DFT results

With HSE06, we obtain for the Nb_Hf–Zr_Hf pair in baddeleyite-type HfO2 (charge 0, spin 1/2, about C1 symmetry, nucleus: Hf with 7 O at 2.05 to 2.24 Å, 3.39 Å from the atom with the most spin) (remark: hardly checked against measurements for such a metal; the isotropic part lacks core polarization) a ¹⁷⁷Hf A-tensor eigenvalue of smallest magnitude of 5.19 MHz, a ¹⁷⁷Hf HFC principal value Aii (second largest in magnitude) of 5.89 MHz and a largest-magnitude principal value of the ¹⁷⁷Hf hyperfine tensor of 7.00 MHz.